Zr5Pt4Au (P4/mmm) was studied in PBEsol, where its mean atomic volume equals 17.8 Å3/atom. A15 V3Au was studied in PET-OMat-S (machine-learned potential), where its ΔE_f equals -0.06 eV per atom.